{"formula": "sulphotsumoite (Bi₃Te₂S)", "case": "Ta replacing Bi (Ta(Bi)) (next to 3 Bi), 1/18 substitution", "xc": "rVV10", "remark": "doubtful", "net spin magnetisation per cell [μB]": 0.410, "maximum local spin moment [μB]": 0.144}
{"formula": "orthorhombic magnesium vanadium oxide MgVO₃", "sg": "Cmcm", "case": "Ta replacing vanadium (Ta(V)), 1/6 substitution", "xc": "r2SCAN+D3(BJ)-ATM", "net spin magnetisation per cell [μB]": 6, "maximum local spin moment [μB]": 1.026}
{"formula": "tetragonal copper gallium bromide CuGaBr₄", "sg": "I4̄", "case": "Sn replacing Ga (Sn(Ga)), 12.5% Sn doping", "xc": "PBEsol", "net spin magnetisation per cell [μB]": 1, "maximum local spin moment [μB]": 0.148}
{"formula": "triclinic SrSiO₃ (strontium metasilicate)", "sg": "P1̄", "case": "Y replacing Sr (Y(Sr)) (site 3 of 3), 1/6 substitution", "xc": "optPBE-vdW", "remark": "doubtful: the moment doesn't fit the electron count, so bands are partly filled on this k-mesh", "net spin magnetisation per cell [μB]": 0.889, "maximum local spin moment [μB]": 0.300}
{"formula": "OsCl4", "sg": "Cmmm", "case": "Bi substituting for Os, 1 in 6", "xc": "mTASK", "net spin magnetisation per cell [μB]": 3.002, "maximum local spin moment [μB]": 1.772}
{"formula": "tetragonal silver manganese iodide Ag₂MnI₄", "sg": "P4̄2m", "case": "Ga replacing Mn (Ga(Mn)), 1/4 substitution", "xc": "r2SCAN+D3(BJ)", "net spin magnetisation per cell [μB]": 16, "maximum local spin moment [μB]": 4.526}
{"formula": "tetragonal perovskite SnTiO3", "sg": "P4mm", "case": "Sb substituting for Sn, 1 in 8", "xc": "r2SCAN", "remark": "doubtful", "net spin magnetisation per cell [μB]": 1}
{"formula": "monoclinic cesium silver gold selenide CsAgAu₂Se₂", "sg": "C2/m", "case": "neutral Ag-site vacancy (V(Ag)), calculated in a cell of 36 atoms", "xc": "LDA", "remark": "doubtful: the moment doesn't fit the electron count, so bands are partly filled on this k-mesh", "net spin magnetisation per cell [μB]": 0.576, "maximum local spin moment [μB]": 0.147}
{"formula": "alpha-PbO2-type manganese difluoride", "case": "Al replacing Mn (Al(Mn)), 1/8 substitution", "xc": "LDA+U", "remark": "doubtful: the moment doesn't fit the electron count, so bands are partly filled on this k-mesh", "net spin magnetisation per cell [μB]": 5.077, "maximum local spin moment [μB]": 4.710}
{"formula": "orthorhombic manganese zinc tin selenide MnZnSnSe₄", "sg": "Imma", "case": "Li replacing Zn (Li(Zn)), 1/4 substitution", "xc": "HSE12s", "net spin magnetisation per cell [μB]": 18.75, "maximum local spin moment [μB]": 4.580}
{"formula": "tetragonal indium aluminum arsenide In₅Al₂As₇", "sg": "I4̄m2", "case": "neutral As-site vacancy (V(As)) (site 3 of 4), calculated in a cell of 28 atoms", "xc": "optB86b-vdW", "remark": "doubtful", "net spin magnetisation per cell [μB]": 0.396, "maximum local spin moment [μB]": 0.044}
{"formula": "Hg5ZnS6", "sg": "P3m1", "case": "Ag substituting for Hg (site 2 of 5), 1 in 20", "xc": "HSE06", "remark": "doubtful", "net spin magnetisation per cell [μB]": 0.000, "maximum local spin moment [μB]": 0.000}
{"formula": "SnGeSi2O8", "sg": "P2", "case": "neutral Si vacancy (site 1 of 2), 24-atom cell", "xc": "r2SCAN", "net spin magnetisation per cell [μB]": 4, "maximum local spin moment [μB]": 0.597}
{"formula": "monoclinic tantalum vanadium oxide Ta₂VO₆", "sg": "C2/m", "case": "neutral vanadium-site vacancy (v(V)), calculated in a cell of 36 atoms", "xc": "PBEsol", "remark": "doubtful: the cell isn't fully relaxed", "net spin magnetisation per cell [μB]": 7, "maximum local spin moment [μB]": 1.797}
{"formula": "tetragonal SrTiO3", "sg": "I4/mcm", "case": "In substituting for Sr, 1 in 8", "xc": "AM05+U", "remark": "doubtful: the cell's symmetry or starting geometry may have kept it from a lower structure", "net spin magnetisation per cell [μB]": 0.999, "maximum local spin moment [μB]": 0.110}
{"formula": "Rb2SnAs2", "sg": "Ibam", "case": "Te substituting for As, 1 in 12", "xc": "LDA", "remark": "doubtful: the moment doesn't fit the electron count, so bands are partly filled on this k-mesh", "net spin magnetisation per cell [μB]": 0.659, "maximum local spin moment [μB]": 0.089}
{"formula": "hexagonal tungsten molybdenum vanadium telluride WMo₂VTe₈", "sg": "P6̄m2", "case": "Sb replacing W (Sb(W)), 1/4 substitution", "xc": "rVV10", "remark": "doubtful: the moment doesn't fit the electron count, so bands are partly filled on this k-mesh", "net spin magnetisation per cell [μB]": 4.105, "maximum local spin moment [μB]": 1.034}
{"formula": "trigonal InAl₅P₂As₄", "sg": "P3m1", "case": "neutral P-site vacancy (V(P)) (site 2 of 2), calculated in a cell of 48 atoms", "xc": "vdW-DF2", "remark": "doubtful: the moment doesn't fit the electron count, so bands are partly filled on this k-mesh", "net spin magnetisation per cell [μB]": 0.778, "maximum local spin moment [μB]": 0.161}
{"formula": "orthorhombic intermetallic Mn₄BeSn₇", "sg": "Imm2", "case": "distant dopant pair", "xc": "HSE06", "remark": "doubtful", "net spin magnetisation per cell [μB]": 26.87}
{"formula": "cubic intermetallic CrAl₇", "sg": "Fm3̄m", "case": "neutral N interstitial defect (Nᵢ), calculated in a cell of 32 atoms", "xc": "rev-vdW-DF2", "remark": "doubtful", "net spin magnetisation per cell [μB]": 10.76}
{"formula": "monoclinic CsFeI₄ (cesium tetraiodoferrate(III))", "sg": "P2₁/c", "case": "Se replacing I (Se(I)) (site 4 of 4), 1/16 substitution", "xc": "N12", "remark": "not the ground state", "net spin magnetisation per cell [μB]": 19, "maximum local spin moment [μB]": 3.400}
{"formula": "cubic intermetallic HfCrRuAl", "sg": "F4̄3m", "case": "neutral Ru-site vacancy (V(Ru)), calculated in a cell of 32 atoms", "xc": "LAK", "net spin magnetisation per cell [μB]": 26, "maximum local spin moment [μB]": 3.486}
{"formula": "monoclinic ZnInGeN₃", "sg": "P2₁", "case": "neutral Zn-site vacancy (V(Zn)), calculated in a cell of 36 atoms", "xc": "r2SCAN+D3(BJ)", "net spin magnetisation per cell [μB]": 2, "maximum local spin moment [μB]": 0.635}
{"formula": "monoclinic cadmium mercury telluride Cd₂HgTe₃", "sg": "C2", "case": "vanadium replacing Cd, 5.56% V doping", "xc": "HISS", "net spin magnetisation per cell [μB]": 3, "maximum local spin moment [μB]": 2.818}